Computed values

With LDA, we obtain for an iron dopant on an aluminum site (Fe_Al) (site 3 of 5) in InAl5N4P2 (Cm) (site fraction 1/15) (remark: doubtful: it includes the strain energy of another functional's geometry) a substitution energy of 2.32 eV. Calculations on a zinc dopant on an indium site (Zn_In) (site 1 of 2) in In2Ga3Al3P8 (Pm) (site fraction 1/4) with r²SCAN yield a substitution energy of 0.68 eV. Calculations on an yttrium dopant on a scandium site (Y_Sc) in ScIn3S6 (P2_1/m) (site fraction 1/4) with r²SCAN yield a substitution energy of -1.01 eV. With r²SCAN, we obtain for a silver dopant on a ruthenium site (Ag_Ru) (next to 11 Cu and 1 Ru) in Ru3Cu8 (C2/m) (site fraction 1/9) a substitution energy of -0.30 eV. With HSE06, we obtain for a cadmium dopant on a thallium site (Cd_Tl) (site 2 of 2) in YTl2InBr6 (R3) (site fraction 1/6) (remark: doubtful: it includes the strain energy of another functional's geometry) a substitution energy of 1.61 eV. Calculations on Zr substituting for Ta in TiTaSn4 (I4/mcm) (1 in 4) with mBEEF (remark: doubtful: it includes the strain energy of another functional's geometry) yield a substitution energy of -0.53 eV. Calculations on a cadmium dopant on a zinc site (Cd_Zn) (site 4 of 4) in Hg3Zn4Te7 (Cm) (site fraction 1/12) with GGA-PBEsol yield a substitution energy of -0.02 eV. With r2SCAN+D3(BJ), we obtain for an arsenic dopant on an antimony site (As_Sb) (site 1 of 3) in In8P5Sb3 (Pm) (site fraction 1/6) a substitution energy of -0.58 eV. Calculations on a phosphorus dopant on a sulfur site (P_S) (site 1 of 4) in TiMo3S4Se4 (P3m1) (site fraction 1/16) with rVV10 yield a substitution energy of 1.51 eV. With GGA-PBEsol, we obtain for a hafnium dopant on a tantalum site (Hf_Ta) (12-fold site) in Ta7Cu6 (R-3m) (site fraction 1/28) a substitution energy of 0.03 eV. Calculations on Cu substituting for Zn in Rh2ZnSn4 (R-3m) (1 in 4) with GGA-PBEsol yield a substitution energy of 0.23 eV. Calculations on a platinum dopant on a bismuth site (Pt_Bi) in Bi2O2Te (I4/mmm) (site fraction 1/10) with r2SCAN+rVV10 (remark: doubtful: it includes the strain energy of another functional's geometry) yield a substitution energy of 1.54 eV. With GGA-PBEsol, we obtain for a scandium dopant on a titanium site (Sc_Ti) in TiAuAl (F-43m) (site fraction 1/8) a substitution energy of -0.30 eV. With mBEEF, we obtain for an indium dopant on a strontium site (In_Sr) in SrLu2O4 (Cmcm) (site fraction 1/4) (remark: doubtful: it includes the strain energy of another functional's geometry) a substitution energy of 4.86 eV. With GGA-PBEsol, we obtain for a platinum dopant on a mercury site (Pt_Hg) in Hg2Mo2O7 (P2/c) (site fraction 1/8) a substitution energy of 1.29 eV. Calculations on an antimony dopant on a sulfur site (Sb_S) (site 1 of 3) in La3NiInS7 (P6_3) (site fraction 1/14) with GGA-PBEsol (remark: not the ground state; doubtful) yield a substitution energy of 3.85 eV. With rVV10, we obtain for an antimony dopant on a selenium site (Sb_Se) in SnZnSeTe (Cm) (site fraction 1/9) a substitution energy of 1.43 eV. With HSE06, we obtain for a tellurium dopant on a phosphorus site (Te_P) (next to 4 Ga) in InGa3P4 (Amm2) (site fraction 1/16) (remark: doubtful: it includes the strain energy of another functional's geometry) a substitution energy of 1.35 eV. Calculations on a gallium dopant on a tin site (Ga_Sn) (next to 6 Ag and 6 Sn) in Au2Ag7Sn3 (Amm2) (site fraction 1/9) with TM (remark: doubtful: it includes the strain energy of another functional's geometry) yield a substitution energy of -0.30 eV. Calculations on a nitrogen dopant on a sulfur site (N_S) (site 7 of 7) in MgZn6S7 (R3m) (site fraction 1/21) with r2SCAN+D4 yield a substitution energy of 3.27 eV. With BEEF-vdW, we obtain for a germanium dopant on an aluminum site (Ge_Al) (next to 1 N) in In6Al2N5P3 (P1) (site fraction 1/4) (remark: doubtful: it includes the strain energy of another functional's geometry) a substitution energy of 1.87 eV. Calculations on an indium dopant on a gallium site (In_Ga) in Mg2Zn3Ga4 (Fmmm) (site fraction 1/16) with GGA-PBEsol yield a substitution energy of 0.18 eV. With GGA-PBEsol, we obtain for a platinum dopant on a copper site (Pt_Cu) in ZrRh2Cu (P4/mmm) (site fraction 1/8) a substitution energy of -0.78 eV. With HSE06, we obtain for a tellurium dopant on a germanium site (Te_Ge) in β-Ge3N4 (site fraction 1/12) a substitution energy of 5.36 eV. Calculations on a niobium dopant on a selenium site (Nb_Se) in CuSeO4 (C2/c) (site fraction 1/6) with N12 (remark: doubtful: it includes the strain energy of another functional's geometry) yield a substitution energy of -5.13 eV. Calculations on Ge substituting for Ga (next to 1 As and 3 Sb) in In5Ga2As3Sb4 (Cm) (1 in 6) with GGA-PBEsol (remark: doubtful) yield a substitution energy of 0.75 eV. Calculations on a bismuth dopant on a vanadium site (Bi_V) (next to 6 Se) in Hf3V2Se9Te (P3m1) (site fraction 1/6) with r²SCAN (remark: doubtful: it includes the strain energy of another functional's geometry) yield a substitution energy of 1.53 eV. With rVV10, we obtain for a sulfur dopant on a chlorine site (S_Cl) in BaBi4O6Cl2 (I4/mmm) (site fraction 1/4) a substitution energy of 1.53 eV. With r²SCAN, we obtain for a scandium dopant on a tungsten site (Sc_W) in WO2 (Fm-3m) (site fraction 1/8) a substitution energy of -7.25 eV. With MACE-MPA-0 (machine-learned potential), we obtain for a gold dopant on a silicon site (Au_Si) in A15 Mo3Si (site fraction 1/8) a substitution energy of 1.88 eV. With GGA-PBEsol, we obtain for a selenium dopant on a fluorine site (Se_F) in SrCuSF (P4/nmm) (site fraction 1/8) a substitution energy of 7.06 eV. Calculations on a tantalum dopant on a niobium site (Ta_Nb) in NbMo7 (P4/mmm) (site fraction 1/4) with r²SCAN yield a substitution energy of -0.14 eV.